Calculated properties

PtAs2 (platinum diarsenide) in No. 164 by r2SCAN+rVV10 => density of states within about 0.4 eV of the Fermi energy 0.440 states/eV per atom
RuCuAl12 in No. 38, P = 10 GPa by DFT (PBE) => density of states within about 0.4 eV of the Fermi energy 0.394 states/eV per atom
RuCoNiAl6 in No. 164 by DFT (PBEsol) => density of states within about 0.4 eV of the Fermi energy 0.512 states/eV per atom
L10 iron palladium in No. 123, collinear AFM, moments changing sign from one (110) plane to the next by DFT (PBEsol) (remark: doubtful) => density of states within about 0.4 eV of the Fermi energy 1.654 states/eV per atom
Hf4Zr4C3N5 in No. 8, under +1.8% shear between [100] and [010] by vdW-DF-C09 => density of states within about 0.4 eV of the Fermi energy 0.261 states/eV per atom, ΔE vs. the undeformed cell 2.602 meV/atom, shear stress σ_s 3.859 GPa
NbW2MoS8 in No. 44, -4.5% strain along [001], no Poisson relaxation by PBE+D3(BJ) (remark: doubtful: the average over energy may be far from the value at the Fermi level itself, and can even change the other way) => density of states within about 0.4 eV of the Fermi energy 0.257 states/eV per atom
CrNbS4, nanosheet by DFT (LDA) => density of states within about 0.4 eV of the Fermi energy 0.471 states/eV per atom, maximum local spin moment 2.187 Bohr magnetons
Nb4AlC3 in No. 194, ε_biax = -2.25% in the (11-20) plane, all other strains zero by DFT (PBE) => density of states within about 0.4 eV of the Fermi energy 0.289 states/eV per atom, ΔE vs. the undeformed cell 22.75 meV/atom, mean in-plane normal stress in the tension-positive convention -12.88 GPa
AlBP2 in No. 156 by optB88-vdW => density of states within about 0.4 eV of the Fermi energy 0.309 states/eV per atom
TiTaSi4 in No. 51 by DFT (LDA) => density of states within about 0.4 eV of the Fermi energy 0.365 states/eV per atom
SnPb2Sb2Te6 in No. 160 by DFT (LDA) => density of states within about 0.4 eV of the Fermi energy 0.236 states/eV per atom
LaAl2C in P6222 by DFT (PBE) => density of states within about 0.4 eV of the Fermi energy 0.421 states/eV per atom
NiS in Fm-3m by DFT (PBEsol) => density of states within about 0.4 eV of the Fermi energy 0.681 states/eV per atom, shear modulus (VRH average) 54.56 GPa, VRH Young's modulus 146.7 GPa, Poisson's ratio (Hill) 0.345, longitudinal wave velocity of the polycrystalline aggregate 6.208 km s⁻¹, transverse wave speed c_T in a polycrystalline solid 3.021 km s⁻¹
Cu6Sn5 in No. 15, -1% equibiaxial strain in (001) by DFT (LDA) => density of states within about 0.4 eV of the Fermi energy 0.325 states/eV per atom
TaW3O8 in No. 47, -1.5% equibiaxial strain in (100) by DFT (LDA) => density of states within about 0.4 eV of the Fermi energy 0.409 states/eV per atom
Pd8In3Sn in No. 187 by DFT (PBE) => density of states within about 0.4 eV of the Fermi energy 0.397 states/eV per atom
TaNBr in No. 156, P = 4.5 GPa by PBE+D3(BJ) => density of states within about 0.4 eV of the Fermi energy 0.402 states/eV per atom
Ba2LaCu3O7 in Pmmm, +2% biaxial strain in the (001) plane, other dimensions held by DFT (PBEsol) => density of states within about 0.4 eV of the Fermi energy 0.487 states/eV per atom
simple cubic tin by DFT (PBEsol) => density of states within about 0.4 eV of the Fermi energy 0.547 states/eV per atom
Y2Bi2SbCl in No. 156 by DFT (LDA) => density of states within about 0.4 eV of the Fermi energy 0.716 states/eV per atom
Hf3ZrN2 in Imma by DFT (PBE) => density of states within about 0.4 eV of the Fermi energy 0.440 states/eV per atom, relative energy vs. Amm2 ordering 1.710 meV/atom
Au2In3Sn in No. 160 by DFT (PBEsol) => density of states within about 0.4 eV of the Fermi energy 0.339 states/eV per atom
CoNi3Si8 in C2/m, +1% biaxial strain in the (100) plane by DFT (PBEsol) => density of states within about 0.4 eV of the Fermi energy 0.209 states/eV per atom, ΔE vs. the undeformed cell 2.593 meV/atom, mean in-plane normal stress in the tension-positive convention 3.216 GPa
GeSi7C7Sn in No. 156, under uniaxial strain of -0.5% in the [0001] direction by DFT (LDA) => density of states within about 0.4 eV of the Fermi energy 0.136 states/eV per atom, ΔE vs. the undeformed cell 0.391 meV/atom, uniaxial stress σ (positive in tension) -2.130 GPa
Ga6N3P2As in No. 156, -2.4% equibiaxial strain in (0001) by DFT (PBEsol) => density of states within about 0.4 eV of the Fermi energy 0.102 states/eV per atom, ΔE vs. the undeformed cell 13.09 meV/atom, mean in-plane normal stress in the tension-positive convention -5.593 GPa
PbSi5C5Sn in No. 156 by DFT (r2SCAN) => density of states within about 0.4 eV of the Fermi energy 0.118 states/eV per atom
MgCo6Si4Ge2 in P3m1, -1% biaxial strain in the (0001) plane by BLYP => density of states within about 0.4 eV of the Fermi energy 0.491 states/eV per atom
Sb10Te3 in No. 166, +3% equibiaxial strain in (0001) by LAK => density of states within about 0.4 eV of the Fermi energy 0.212 states/eV per atom
VPt2Si3 in No. 26, +3% equibiaxial strain in (001) by DFT (PBEsol) => density of states within about 0.4 eV of the Fermi energy 0.368 states/eV per atom
Nb8CN7 in No. 12, +1% strain along [100], no Poisson relaxation by DFT (r2SCAN) => density of states within about 0.4 eV of the Fermi energy 0.269 states/eV per atom, ΔE vs. the undeformed cell 1.850 meV/atom, uniaxial stress σ (positive in tension) 5.784 GPa
AuCuSn2 in No. 148 by DFT (LDA) => density of states within about 0.4 eV of the Fermi energy 0.322 states/eV per atom
La3TiAl2O9 in No. 123 by DFT (r2SCAN) => density of states within about 0.4 eV of the Fermi energy 0.157 states/eV per atom, spin polarisation near the Fermi level 49.53 %